{"formula": "non-crystalline InGaZnO4", "case": "12 O atoms (those within 4 Å of the defect) at an O vacancy holding one H (charge -1; as H on metal; the missing O was bonded to 1 In and 2 Zn; nearest metals Zn at 1.9 Å, In at 2.2 Å, Zn at 2.4 Å, Ga at 3.0 Å and Zn at 3.5 Å)", "xc": "r2SCAN", "remark": "not checked against measurements; a learned potential made the glass; metals trap two of the electrons, and in HSE06 such forms are almost never as stable as charge +1; without the cell's charged background, about 0.2 eV higher per unit of positive charge", "mean initial-state chemical shift in O 1s binding energy with respect to the same sites in the defect-free host [eV]": -0.04}